First-principles data

r²SCAN predicts that BeZn3S4 in P-43m, cubic has a lattice constant a of 5.259 Å, a density of 3.806 g/cm³, a mean distance to the nearest neighbour of 2.213 Å and a shortest distance from Zn to another atom of 2.324 Å.
SevenNet-0 (machine-learned potential) predicts that Nb2Cu3 in Immm, orthorhombic has a volume of 14.6 Å³/atom.